DFT results

Pt3Cu3Zn2 (Pmmm) was studied in r²SCAN, where its volume equals 13 Å³ per atom.
Within r2SCAN+rVV10, C11H8AgN3O3S (P-1) is found to have a volume of 10 Å³ per atom.